Simulation summary

1. Hf at the Σ9 (221)[1-10] symmetric tilt grain boundary in fcc Cu, substituting for Cu 1.6 Å from the boundary plane, one solute atom per 0.77 nm²: r²SCAN (remark: this method missed its lab check) segregation energy relative to a substitutional site in bulk Cu (negative = favorable segregation) -0.30 eV
2. Rh segregant at the N-terminated Cu(111)/TiN(111) coincidence interface, Γ = 1/0.66 atoms/nm², 4:3 interface supercell, twisted by 30°, TiN lattice strained -2.4% and -2.4%: r²SCAN (remark: not checked against measurements; an idealized interface, with no sites tried inside the TiN) solute binding energy at the most stable site relative to a substitutional site in bulk Cu, negative if bound 0.02 eV
3. Ti at the coincidence-site interface formed by joining Cu(111) to W(110), 1 solute per 1.11 nm², 10:8 surface unit cell match, twist angle 5.3°, W strain -0.3% and -2.3%: r²SCAN (remark: not checked against measurements; an idealized interface, with no sites tried inside the W) solute binding energy at the most stable site relative to a substitutional site in bulk Cu, negative if bound -0.55 eV
4. Hf at the Cu/SiO$_{2}$ coincidence phase boundary, (111) plane of Cu against the O-terminated (0001) plane of α-quartz SiO$_{2}$, Γ = 1/0.66 atoms/nm², 4:1 interface supercell, twisted by 0°, SiO$_{2}$ lattice strained 2.8% and 2.8%: PBEsol (remark: not checked against measurements; an idealized interface, with no sites tried inside the SiO2; may depend strongly on the coverage) solute binding energy at the most stable site relative to a substitutional site in bulk Cu, negative if bound -4.09 eV
5. W atom at the Cu/Ta$_{2}$N coincidence interface with Cu(111) parallel to Ta-terminated trigonal Ta$_{2}$N(0001), substitutional at the Cu site under greatest compression, 0.72 nm² per solute, 13:9 supercell matching, rotation 13.9°, in-plane strain in Ta$_{2}$N of -1.2% and -1.2%: r²SCAN (remark: not checked against measurements; an idealized interface, with no sites tried inside the Ta2N; the solute relaxes over 1 Å off that site) segregation energy relative to a substitutional site in bulk Cu (negative = favorable segregation) -0.58 eV
6. Na at the coincidence-site interface formed by joining Cu(111) to Ru(0001), 1 solute per 0.72 nm², 13:12 surface unit cell match, twist angle 16.1°, Ru strain -2.7% and -2.7%: r²SCAN (remark: not checked against measurements; an idealized interface, with no sites tried inside the Ru) solute binding energy at the most stable site relative to a substitutional site in bulk Cu, negative if bound -0.26 eV
7. Fe at the coincidence interface of Cu(111) with bcc Ta(110), one solute atom per 0.78 nm², matched at 14:10 surface cells, rotated by 10.2°, Ta strained by 3.1% and -2.7%: r²SCAN (remark: not checked against measurements; an idealized interface, with no sites tried inside the Ta) solute binding energy at the most stable site relative to a substitutional site in bulk Cu, negative if bound -0.33 eV